DFT results

interstitial O near the interface of amorphous SiO2 on amorphous InGaZnO4 (model 2), 1.9 Å into the amorphous SiO2 from interface 2, bonded to 1 O at charge +1, bonded to 1 In + 1 Si at charge -2 | TASK (remark: one site in one model; a metastable level in HSE06; includes a wider rearrangement of the stack; the defect moves or rebonds away from this site; not converged with the cell's size; the same calculation in HSE06 missed its lab check) | transition level above valence band of amorphous InGaZnO4 (0/-1) 1.09 eV
nitrogen on the oxygen site near the interface of a-Al2O3 on a-InGaZnO4, distance from interface 1 into the amorphous InGaZnO4: 2.5 Å | HISS (remark: one site in one model; the glass itself may hold the carrier; includes a wider rearrangement of the stack; the same calculation in HSE06 missed its lab check) | transition level above valence band of amorphous InGaZnO4 (+5/-1) 2.71 eV